Crystal; Symmetry; Theory; Result
Ru2 Ta3 W1; P4/mmm, No. 123; r2SCAN; "EFG tensor eigenvalue V_zz for W 19.8 ×10²¹ V/m²; η_Q(W) 0.00; EFG tensor eigenvalue V_zz for Ru -5.07 ×10²¹ V/m²; η_Q(Ru) 0.00; size of the Ru NMR quadrupolar coupling C_Q 56.4 MHz; frequency of the uppermost Ru NQR line 16.9 MHz"
Y2PdPtAl4; Amm2; r2SCAN; "44 component of the elastic stiffness tensor in Voigt notation 50.2 GPa; 55 component of the elastic stiffness tensor in Voigt notation 63.1 GPa; 66 component of the elastic stiffness tensor in Voigt notation 95.8 GPa"
Fe3 Mn1 O16 P4; Pmn2₁, No. 31; r2SCAN+U; "O 2p orbital occupancy per atom 5.1; O 2p-band center vs. VBM (occupied states) -3.21 eV"
Cl6 Fe1 K3 Na1; C2/m, No. 12; r2SCAN+U+rVV10; "Fe–Cl nearest-neighbor distance 2.50 angstrom; Na–Cl nearest-neighbor distance 2.74 angstrom; K–Cl nearest-neighbor distance 3.05 angstrom"
Cr1 Rh3 Se4; P4̄3m, No. 215; r2SCAN; "Cr 3d contribution to N(E_F) in states per eV per Cr atom 0.63; Rh 4d contribution to N(E_F) in states per eV per Rh atom 0.54; Se 4p contribution to N(E_F) in states per eV per Se atom 0.30"
Bi1 Cs1 Hg1 Te3; Cmcm, No. 63; r2SCAN+rVV10; "Hg 5d-band center vs. VBM (occupied states) -6.53 eV; Te 5s orbital occupancy per atom 1.9; Te 5s-band center vs. VBM (occupied states) -10.24 eV; Te 5p orbital occupancy per atom 4.7; Te 5p-band center vs. VBM (occupied states) -1.49 eV"
ordered YCu₂Ga₀.₅Al₁.₅; P4̄m2, No. 115; r2SCAN; electronic DOS at the Fermi energy 0.45 per eV per atom
KAuF4; I4/mcm; r2SCAN with spin–orbit coupling; r2SCAN band gap with spin-orbit coupling 2.83 eV